an isolated pair of neutral Kr and La atoms, lowest electronic state found, positive if the La end is positive / scalar-relativistic r2SCAN / dipole moment (2.4 Å apart) -1.76 D / dipole moment (2.6 Å apart) -1.87 D / dipole moment (2.8 Å apart) -1.90 D / dipole moment (3 Å apart) -1.71 D / dipole moment (3.25 Å apart) -1.52 D / dipole moment (3.5 Å apart) -1.26 D